Calculated properties

rev-vdW-DF2 predicts that Ta3Br7 in Cmce (remark: not checked against measurements) has a ΔGf(200 °C) from Ta(s) and Br2(g, 1 bar), harmonic approximation of -0.799 eV per atom, a ΔGf(300 °C) from Ta(s) and Br2(g, 1 bar), harmonic approximation of -0.740 eV per atom and a ΔGf(400 °C) from Ta(s) and Br2(g, 1 bar), harmonic approximation of -0.681 eV per atom. r2SCAN+rVV10//rev-vdW-DF2 gives Cu2Al3 in P-3m1 (remark: not checked against measurements) a Gibbs formation energy at 200 °C, harmonic phonons of -0.183 eV per atom, a Gibbs formation energy at 300 °C, harmonic phonons of -0.183 eV per atom and a Gibbs formation energy at 400 °C, harmonic phonons of -0.182 eV per atom. RPBE//rev-vdW-DF2 predicts that C40 vanadium disilicide (remark: not checked against measurements) has a Gibbs formation energy at 200 °C, harmonic phonons of -0.432 eV per atom, a Gibbs formation energy at 300 °C, harmonic phonons of -0.428 eV per atom and a Gibbs formation energy at 400 °C, harmonic phonons of -0.423 eV per atom. optB88-vdW//rev-vdW-DF2 gives CuP10 in P-1 (remark: not checked against measurements) a harmonic Gibbs free energy of formation at 200 °C from solid Cu and black phosphorus of -0.053 eV per atom, a harmonic Gibbs free energy of formation at 300 °C from solid Cu and black phosphorus of -0.052 eV per atom and a harmonic Gibbs free energy of formation at 400 °C from solid Cu and black phosphorus of -0.051 eV per atom.